{"formula": "BaCaMgMoO6", "sg": "R3, rhombohedral", "xc": "DFT-r2SCAN", "volume [Å³ per atom]": 13}
{"formula": "Be4Se3Te", "sg": "P3m1, trigonal", "xc": "r2SCAN+rVV10", "density [g/cm³]": 4.52, "energy above competing phases [meV/atom]": 43, "cohesive energy [eV/atom]": 4.05}
{"formula": "CaInLaO6Sn(112) slab", "sg": "Pc, monoclinic", "xc": "DFT-r2SCAN", "surface energy [J/m²]": 1.3}
{"formula": "aluminum chromate", "sg": "R-3, rhombohedral", "xc": "DFT-HSE06", "theoretical least direct gap [eV]": 3.73}
{"formula": "sodium strontium phosphide (NaSrP)", "sg": "P-62m, hexagonal", "xc": "GW (G₀W₀@r2SCAN)", "theoretical band gap [eV]": 2.5}
{"formula": "Cs2GeSe3", "sg": "C2/m, monoclinic", "xc": "an optimally tuned hybrid (PBE-based, with a spin-orbit correction)", "theoretical excess of the least direct gap over the band gap, by the optimally tuned hybrid [eV]": 0.09}
{"formula": "Ba2Cu2La2O15SrTi3", "sg": "Pc, monoclinic", "xc": "r2SCAN+U", "volume [Å³ per atom]": 12}
{"formula": "V2Ag6C", "sg": "R-3m", "xc": "DFT-r2SCAN", "volume [Å³ per atom]": 15}
{"formula": "As6GdIn17Se36", "sg": "P1, triclinic", "xc": "r2SCAN+rVV10", "energy of formation [eV per atom]": -0.6}
{"formula": "W2MnB4", "sg": "Immm", "case": "(112) surface", "xc": "DFT-r2SCAN", "work function [eV]": 4.8}
{"formula": "Cl39HK8Sn8Sr8", "sg": "P1, triclinic", "case": "neutral Sn-site vacancy", "xc": "r2SCAN+rVV10", "change of the net moment by a vacancy [μB]": 0.00}
{"formula": "Mg7Zn8AlOF31", "sg": "Cm", "xc": "derived from HSE06, and from the study of self-trapping (r2SCAN+rVV10, with the carrier's self-interaction removed)", "theoretical band gap less the depth of the self-trapped hole's level [eV]": 2.19}